Calculated properties

formula & space group & case & functional & remark & result \\
\hline
tetragonal PTO & - & at 4 GPa & GGA-PBEsol & doubtful & computed smallest direct gap 1.793 eV \\
antiperovskite AlCTi$_{3}$ & - & -1.5% biaxial strain in the (001) plane & GGA-PBE & - & density of electronic states g(E) within roughly 0.2 eV on either side of the Fermi level 0.601 states/eV per atom \\
ordered Sc$_{0.5}$Al$_{0.5}$N & P4/mmm & -1% uniaxial strain along [110] & GGA-PBE & - & direction-averaged hole mass m$_{h}$ (harmonic mean) 0.285 m0; E(ε) − E(0) 1.118 meV per atom; axial stress under uniaxial loading (tensile positive) -3.441 GPa \\
L12 scandium trialuminide & - & - & PET-MAD-S 1.6 (machine-learned potential) & without LO-TO splitting & maximum zone-center phonon frequency (no LO-TO splitting) 336 1/cm \\